Task: estimate the HSE06 result for the (111) facet of cubic Ba2Si (dibarium silicide) [Fm-3m] (18.5 Å slab) (remark: doubtful: the step to a band edge, which was taken from another method's bands, may not hold here).
Answer: valence band maximum below the vacuum level 2.14 eV

Q: What does PBE give for hexagonal cesium cadmium bromide(10-10) surface (13.7 Å slab)?
A: The valence band maximum below the vacuum level is 5.84 eV.